DFT results

## orthorhombic Bi2SbS4 (Imma), [100] axis strained uniaxially by -1%
BEEF-vdW results
density of states within about 0.4 eV of the Fermi energy: 0.332 states/eV per atom

## monoclinic GaPd8Co2 (C2/m)
BEEF-vdW results
density of states within about 0.4 eV of the Fermi energy: 1.000 states/eV per atom
spin polarisation in the vicinity of the Fermi level: -52.13 %
largest atomic spin magnetic moment: 2.034 μB

## MoS3 (P-421m)
WC results
density of states within about 0.4 eV of the Fermi energy: 0.610 states/eV per atom

## orthorhombic GaZnAu6 (Cmmm)
DFT-LDA results
density of states within about 0.4 eV of the Fermi energy: 0.279 states/eV per atom

## rhombohedral Ta4Se3S5 (R3m)
TM results
density of states within about 0.4 eV of the Fermi energy: 0.464 states/eV per atom

## monoclinic In6N2P3Sb (Pm)
HSE06 hybrid DFT results
density of states within about 0.4 eV of the Fermi energy: 0.064 states/eV per atom

## orthorhombic SnVW2S8 (Imm2), (010)-plane biaxial strain: -2.25%, cell clamped out of plane
r2SCAN+rVV10 results
density of states within about 0.4 eV of the Fermi energy: 0.203 states/eV per atom
spin polarisation in the vicinity of the Fermi level: 32.56 %
largest atomic spin magnetic moment: 1.251 μB

## rhombohedral Nb5TaC6 (R3), same cell size and shape as TaNb5N6
DFT-LDA results
density of states within about 0.4 eV of the Fermi energy: 0.630 states/eV per atom

## monoclinic Bi2Cu4CoPd5 (Cm)
DFT-LDA results
density of states within about 0.4 eV of the Fermi energy: 0.691 states/eV per atom
spin polarisation in the vicinity of the Fermi level: -42.85 %
largest atomic spin magnetic moment: 1.753 μB

## trigonal WNb6TaC4 (P3m1)
DFT (PBEsol) results
density of states within about 0.4 eV of the Fermi energy: 0.448 states/eV per atom

## C24H12Cl4N4O2S8 (P-1), at 1 GPa
r2SCAN+D3(BJ) results
density of states within about 0.4 eV of the Fermi energy: 0.074 states/eV per atom

## monoclinic GaIn5NAs5 (Cm)
r2SCAN meta-GGA results
density of states within about 0.4 eV of the Fermi energy: 0.101 states/eV per atom

## rhombohedral In4B3As7 (R3m)
r2SCAN meta-GGA results
density of states within about 0.4 eV of the Fermi energy: 0.064 states/eV per atom

## tetragonal Ga3Co (P42/mnm)
SOGGA results
density of states within about 0.4 eV of the Fermi energy: 0.334 states/eV per atom

## orthorhombic TaSe5 (Cmcm), under 1.5 GPa pressure
HSE06+D3(BJ) results
density of states within about 0.4 eV of the Fermi energy: 0.258 states/eV per atom

## trigonal Sn3Si5C6Ge2 (P3m1), (0001) in-plane biaxial strain of +0.8%
HSE06 hybrid DFT results
density of states within about 0.4 eV of the Fermi energy: 0.083 states/eV per atom

## hexagonal MoHfSeTe3 (P-6m2)
rev-vdW-DF2 results
density of states within about 0.4 eV of the Fermi energy: 0.404 states/eV per atom

## Nb4Mo2Co7 (R3m)
BEEF-vdW results
density of states within about 0.4 eV of the Fermi energy: 1.237 states/eV per atom
spin polarisation in the vicinity of the Fermi level: -5.50 %
largest atomic spin magnetic moment: 1.017 μB

## tetragonal W2Ca3O7 (I4/mmm)
TASK results
density of states within about 0.4 eV of the Fermi energy: 0.324 states/eV per atom

## orthorhombic Sn2Fe (Fddd)
HSEsol results
density of states within about 0.4 eV of the Fermi energy: 0.311 states/eV per atom
spin polarisation in the vicinity of the Fermi level: -0.48 %
largest atomic spin magnetic moment: 2.896 μB
observed: Sn2Fe (tetragonal, I4/mcm): ordered moment 1.6 μB (for Fe, neutron diffraction)

## U2Co3Si (P63/mmc), +2.4% biaxial strain in the (0001) plane
BEEF-vdW results
density of states within about 0.4 eV of the Fermi energy: 1.469 states/eV per atom
spin polarisation in the vicinity of the Fermi level: 25.86 %
largest atomic spin magnetic moment: 1.065 μB

## trigonal Sn5S3Se6Te (P3m1)
HSE06 hybrid DFT results
density of states within about 0.4 eV of the Fermi energy: 0.098 states/eV per atom

## tetragonal Zn3MgSr4 (I41/amd)
DFT (PBEsol) results
density of states within about 0.4 eV of the Fermi energy: 0.749 states/eV per atom
energy relative to the P4/mmm ordering: -3.297 meV/atom

## Cu10AlIn (P-62m), +2% biaxial strain in the (0001) plane
optB88-vdW results
density of states within about 0.4 eV of the Fermi energy: 0.289 states/eV per atom

## trigonal AlGa2NAs2 (P3m1)
DFT-LDA results
density of states within about 0.4 eV of the Fermi energy: 0.097 states/eV per atom

## monoclinic NiPtRu4 (Cm), Cm configuration, 50% heteroatomic pairs
HSE06 hybrid DFT results
density of states within about 0.4 eV of the Fermi energy: 0.817 states/eV per atom

## Ta2WCo9 (R3m), +1.5% biaxial strain in the (10-10) plane
DFT (PBEsol) results
density of states within about 0.4 eV of the Fermi energy: 1.014 states/eV per atom
energy relative to the unstrained structure: 8.278 meV/atom
average in-plane stress (σxx + σyy)/2 (tensile > 0): 7.699 GPa

## monoclinic PbSn5Se8 (C2/m)
rMS-RPBEl results
density of states within about 0.4 eV of the Fermi energy: 0.459 states/eV per atom

## Rh5Co (P4/mmm), -3% uniaxial strain along [001], other dimensions held
DFT (PBEsol) results
density of states within about 0.4 eV of the Fermi energy: 1.338 states/eV per atom
largest atomic spin magnetic moment: 1.477 μB
energy relative to the unstrained structure: 15.95 meV/atom
uniaxial stress (tension positive): -13.53 GPa

## tetragonal Pt3Fe (P4/mmm)
DFT (PBEsol) results
density of states within about 0.4 eV of the Fermi energy: 0.949 states/eV per atom
largest atomic spin magnetic moment: 3.225 μB
magnetocrystalline anisotropy K per atom (K > 0 for an easy axis): 0.099 meV/atom
MAE per unit volume (positive for easy-axis anisotropy): 1.110 MJ/m³
atomic orbital magnetic moment (most magnetic element): 0.039 μB
observed: Pt3Fe (Pm-3m): ordered moment 3.3 μB (for Fe); Pt3Fe (chemically disordered, Fm-3m): magnetic anisotropy constant 0.006 MJ/m³ (film, uniaxial Ku, disordered by ion irradiation)

## rhombohedral Zn7Zr6 (R-3m)
HSE06 hybrid DFT results
density of states within about 0.4 eV of the Fermi energy: 0.727 states/eV per atom

## HfCo2Ga (P4/mmm)
r2SCAN meta-GGA results
density of states within about 0.4 eV of the Fermi energy: 0.692 states/eV per atom